Simulation summary

Q: What does vdW-DF-C09 give for Mn6FeCo5(001) surface (Immm, orthorhombic) (d_slab = 11.9 Å)?
A: The density of states within about 0.2 eV of the Fermi level is 1.116 states/eV per atom, the spin polarisation near the Fermi level is 42.97 % and the largest spin moment on one atom is 3.203 μB.

Task: estimate the DFT-HSE06 result for Rh2Ni(010) surface (Pmmn, orthorhombic) (d_slab = 9.2 Å).
Answer: density of states within about 0.2 eV of the Fermi level 0.460 states/eV per atom, spin polarisation near the Fermi level -43.85 % and largest spin moment on one atom 1.396 μB